{"compound": "gas-phase protolysis Ru(CH3)Cp(CO)2 + HI → Ru(CH3)I(CO)2 + CpH", "method": "ωB97X-D3(BJ)", "ΔS_rxn at 298 K and 1 bar [J/(mol K)]": 53.1, "ΔZPE_rxn [kJ/mol]": 7.6}
{"compound": "the aqueous reaction SiF3(NHCH3) + H3PO4 → CH3(NH2) + SiF3(OP(O)(OH)2)", "system": "undissociated molecules at 1 mol/L in pure water, no explicit solvent", "method": "ωB97M-V/SMD//B3LYP-D4", "remark": "checked against only a few measurements", "reaction Gibbs energy Δ_rG at 25 °C [kJ/mol]": -14.0, "electronic energy difference ΔE_el (products minus reactants) [kJ/mol]": -19.9}
{"compound": "3C-SiC", "system": "Mn_Si, 3C polytype, charge +1, spin 1, about Td symmetry, nucleus: Si with 4 C at 1.88 to 1.89 Å, 5.34 Å from the atom with the most spin, mean of 12 alike", "method": "HSE06", "remark": "may be spin-contaminated; the isotropic part lacks core polarization", "²⁹Si principal hyperfine coupling constant (smallest in magnitude) [MHz]": -0.68, "²⁹Si A-tensor principal component of second-largest magnitude [MHz]": -0.68, "largest-magnitude principal value of the ²⁹Si hyperfine tensor [MHz]": -0.98}
{"compound": "ZnTe", "space_group": "F-43m", "system": "under (111)[1-10] shear, all other stress components relaxed", "method": "r²SCAN", "effective elastic constant of the slowest sound wave at shear strain γ = 35% [GPa]": 2.5}
{"compound": "one excess Pb atom in hydrogenated a-SiN at 20 at.% H", "system": "charge state 0, ground-state site in each structural model, averaged over models", "method": "PBEsol on r2SCAN geometries", "remark": "not checked against measurements; the glass is a bond-switching model; the guest binds to a flaw of the glass in some cells", "solution energy referenced to bulk Pb [eV]": 1.56, "E_sol (ref. free Pb atom) [eV]": -1.79}
{"compound": "Cp adsorbates on Mo5Si3(110) with Si termination", "system": "1.68 nm² surface supercell", "method": "rev-vdW-DF2", "Φ(θ = 2.4 nm⁻²) [eV]": 4.36, "Δq_Bader per adsorbate (mean, negative for electron gain) at 2.4 nm⁻² [e]": -1.16, "Φ(θ = 3.0 nm⁻²) [eV]": 4.36, "Δq_Bader per adsorbate (mean, negative for electron gain) at 3.0 nm⁻² [e]": -1.03, "Φ(θ = 3.6 nm⁻²) [eV]": 4.23, "Δq_Bader per adsorbate (mean, negative for electron gain) at 3.6 nm⁻² [e]": -0.82}
{"compound": "rhombohedral LaAlO3", "space_group": "R-3c", "system": "Si_La", "method": "G0W0 from r2SCAN + r2SCAN relaxation energies", "remark": "r2SCAN misplaces the host's 4f levels; the host's gap may be too narrow; not converged with the cell's size; not checked against measurements", "charge-state transition level (+1/-1) referenced to the VBM [eV]": 3.75}
{"compound": "low-cristobalite SiO2(101) with surface chlorine at an areal density of 4.9 nm⁻²", "system": "surface Si atom (bonded to 3 O, and to C of the adsorbate; 2.3 Å below the adsorbate-free surface's top heavy atom) beside reacted AlMe2Cl (split into CH3AlCl2 (with Cl from the slab, on Cl) and CH3 (on Si)), areal coverage of 0.61 per square nanometer", "method": "HSE06 ΔSCF on r2SCAN+rVV10 geometries", "remark": "its lab check passed, but had no case like this; other products may be lower", "Si 2p3/2 binding energy (referenced to the vacuum level of the adsorbate-free surface, calibrated to one measured line) [eV]": 108.23, "Si 2p3/2 BE shift from the substrate signal [eV]": -0.83}
{"compound": "monoclinic Ga2O3", "system": "In_Ga–v_O, most stable geometry for each charge state", "method": "HSE06", "remark": "the pair may not be bound; not checked against measurements", "defect relaxation volume in charge state +2 at E_F = E_VBM [Å3]": 12.3, "Ω_rel for q = +2 with E_F at the conduction-band minimum [Å3]": 27.1, "change in formation energy per unit tensile biaxial strain in the (001) plane for charge state +2 with the Fermi level at the valence band maximum [meV/%]": -157, "rate of change of formation energy with axial tensile strain, stress applied along [100] only, charge +2, electron chemical potential at the valence band maximum [meV/%]": 11}
{"compound": "zinc-blende GaSb", "space_group": "F-43m", "system": "Sb on Ga's site, net spin 0 μB at charge +2 and 1 μB at charge +1", "method": "DD-r2SCAN", "charge-state transition level (+2/+1) referenced to the VBM [eV]": 0.29, "charge-state transition level (+2/+1) under the CBM [eV]": 0.42}
{"compound": "lone Pb ad-atom on Os(0001)", "method": "PBEsol", "remark": "the same calculation in r2SCAN+rVV10 missed its lab check on barriers", "adatom migration barrier for hopping in the most favourable direction [eV]": 0.065}
{"compound": "La substituting for Hf at the (110) twin boundary in monoclinic HfO2", "system": "charge -1, one solute atom per 1.15 nm²", "method": "r²SCAN", "remark": "not checked against measurements; no finite-size charge correction", "ΔE_seg for the lowest-energy segregation site, bulk HfO2 substitutional reference (negative = attractive) [eV]": -0.86}
{"compound": "amorphous In-Ga oxide (In:Ga = 1:2)", "system": "O atom (bonded to 4 In; 2.41 Å from the defect) at interstitial H (charge -1; as H on metal; nearest metals Ga at 1.8 Å, In at 2.0 Å, In at 2.7 Å, Ga at 3.2 Å and In at 3.4 Å)", "method": "HSE06 on r2SCAN geometries", "remark": "such values missed their lab check; a learned potential made the glass; usually not the lowest form at this charge; the sign means little, as η is near 1", "¹⁷O NMR quadrupolar coupling parameter C_Q [MHz]": -2.28}
{"compound": "isolated Al adatom on the bare TiC(100) surface", "method": "rev-vdW-DF2", "remark": "the same calculation in r2SCAN+rVV10 missed its lab check on metal adatoms", "adsorption energy relative to the free atom (negative = bound) [eV]": -2.800}
{"compound": "rutile SnO2", "space_group": "P42/mnm", "system": "N on O's site, net spin 0 μB at charge +5 and 1 μB at charge +4", "method": "DD-r2SCAN", "remark": "it has rearranged away from the named sites; the same atoms are lower as another defect; an unsure charge correction; such values missed their lab check", "energy released on relaxing charge state +5 from the equilibrium geometry of charge state +4 to its own [eV]": 1.61, "mean number of phonons emitted (Huang–Rhys factor) on relaxing in charge state +5 from the charge +4 geometry": 50, "1D effective phonon energy ħΩ, charge +5, +5/+4 CCD [meV]": 28, "energy released on relaxing charge state +4 from the equilibrium geometry of charge state +5 to its own [eV]": 1.71, "mean number of phonons emitted (Huang–Rhys factor) on relaxing in charge state +4 from the charge +5 geometry": 52, "1D effective phonon energy ħΩ, charge +4, +5/+4 CCD [meV]": 30}
{"compound": "diffusion of the interstitial O along the Σ5 (310)[001] symmetric tilt grain boundary in θ-CuAl2", "method": "PBEsol", "remark": "not checked against measurements", "segregation energy referenced to the identical defect in bulk CuAl2 (negative values favor segregation) [eV]": -0.17}